Calculated properties

| Formula | Space group | Theory | Mean interband ε2 from 800 to 2500 nm |
|---|---|---|---|
| NbPd₁₂Zn₃ | No. 123 | DFT (r2SCAN) | 51 |
| Ca₅Ge₂P | No. 55 | DFT (r2SCAN) | 1.9 |
| LaAuSb2 | I4/mmm | r2SCAN+rVV10 | 16 |
| TiTaPdAu | No. 99 | DFT (r2SCAN) | 23 |
| MoPd₁₂Zn₃ | No. 123 | DFT (r2SCAN) | 65 |
| YNiCuSn₂ | No. 119 | DFT (r2SCAN) | 18 |
| Nb₄NiC₂ | No. 63 | DFT (r2SCAN) | 44 |
| Mn5Co | P4/mmm | DFT (r2SCAN) | 26 |